Simulation summary

Calculations on the (11-20) surface of Cu3Au3Ta2Te8 (R3m) with r²SCAN yield a surface formation energy of 0.5 J m-2.
With r2SCAN+rVV10, for the best-conducting or the mean polarisation, we obtain for Ge3Te2S6 (Cccm) an interband onset energy (interband ε₂ = 1, best-conducting or average polarisation) of 0.58 eV and a first plasmon energy Ep (best-conducting or mean polarisation) of 2.20 eV.
Calculations on Ti₆CoBi₂ (P6̄2m, No. 189) with GGA-PBEsol yield a density of 7.95 g cm⁻³, a formation energy ΔEcp relative to the most competing phases of 33 meV atom⁻¹ and a density of states at the Fermi level of 0.86 per eV per atom.
Calculations on CuAu2NbTe4 (P-42m) with HSE yield a theoretical min. direct gap of 1.72 eV.
With r2SCAN+U, we obtain for Tm₂Mo₂O₇ (I4₁/a, No. 88) a r²SCAN+U fraction of the positive part of CTE(300 K) compensated by modes with γi < 0 of 0.00 %.
Calculations on PbCdSiS₄ (Ama2, No. 40) with r2SCAN+rVV10 yield a κph,a (300 K, r2SCAN BTE) of 0.49 W/m·K, a κL along b at 300 K (r2SCAN, phonon BTE) of 0.56 W/m·K, a lattice thermal conductivity κL in the c direction at 300 K from the phonon BTE with the r2SCAN functional of 0.69 W/m·K, a Λ50 at 300 K (phonon BTE, r2SCAN) of 13.6 nm, an isotopically pure average lattice thermal conductivity at 300 K (r2SCAN, BTE) of 0.58 W/m·K and a τ_4ph⁻¹/τ_tot⁻¹ for heat-carrying modes (r2SCAN-BTE, T = 300 K) of 21.9 %.
Calculations on thortveitite-type indium disilicate with HSE yield a theoretical min. direct gap of 4.82 eV, a theoretical band gap including spin-orbit coupling of 4.75 eV, a density of 5.01 g cm⁻³ and a formation energy ΔEcp relative to the most competing phases of -12 meV atom⁻¹. Measurements on In2Si2O7 (C2/m) find a density of 5112 kg/m³, or 5.112 g/cm³.
With r2SCAN+rVV10, we obtain for LiPtHg (F4̄3m, No. 216) a total magnetic moment per atom of 0.0 μ_B/atom.
Calculations on Cu8ZnCoTa6O24 (R3) with r2SCAN+U yield a total magnetic moment per atom of 0.0 μ_B/atom.
With r²SCAN, we obtain for La₄O₃N (Pm3̄m, No. 221) an enthalpy of formation of -2.7 eV atom⁻¹.
With Boltzmann equation in r2SCAN, with Ba's mass set to 40.1, we obtain for BaSr₂Nb₄O₈Te (P2₁/m, No. 11) (temperature: 300, mass of: Ba, mass: 40.1) a Tr(κph)/3 at T = 300 K from the phonon Boltzmann equation at the r2SCAN level, with one atomic species assigned a different mass of 7.17 W/m·K, a maximum directional κL at 300 K from the r2SCAN phonon Boltzmann transport equation with one element's mass modified of 10.15 W/m·K, a lattice thermal conductivity along the least conductive direction at 300 K (BTE, r2SCAN, one element's atomic mass modified) of 1.74 W/m·K, a ratio of κph along the most conductive direction to that along the least conductive at 300 K with one element assigned a different mass (Boltzmann transport, r²SCAN meta-GGA) of 5.81, a κ_lat (avg., isotopically pure, 300 K, r2SCAN-BTE, mass of one element modified) of 7.22 W/m·K and a r²SCAN BTE mode-averaged phonon linewidth normalized by frequency at 300 K with mass substitution on one element of 0.88 %.
With r²SCAN, we obtain for anti-ThCr2Si2-type La₂BiO₂ a width of the transparency window above the lowest plasmon of 0.61 eV, a bandwidth of hyperbolic dispersion of 1.66 eV, a C*ab of 29, a color coordinate L* of 45, an a* (+ red, − green) of 27 and a CIELAB yellow-blue coordinate b* of -11.
With r²SCAN, we obtain for Dy₈CP₆ (Fm3̄m, No. 225) a r2SCAN full-QHA average linear CTE at 300 K of 8.4 ×10⁻⁶ K⁻¹, a proportion of the positive part of the thermal expansion coefficient α at 300 K cancelled by phonons with Grüneisen parameter γ < 0, from the r2SCAN functional of 0.00 % and a high-temperature limit of αK_T calculated with r²SCAN of 2.26 MPa/K.
With r2SCAN with the gap of HSE06, with independent particles, we obtain for Ag₂GaAlSe₄ (I4̄, No. 82) a k_film(248 nm) of 1.16 and an optical constant n of the film at a wavelength of 248 nm of 2.89.
With r2SCAN+rVV10, we obtain for Cu₂SeS (R3m, No. 160) an incompressibility of 77 GPa.
Calculations on Cu₂Ta₄O₁₁ (C222₁, No. 20) with r2SCAN+U yield an enthalpy of formation of -2.7 eV atom⁻¹.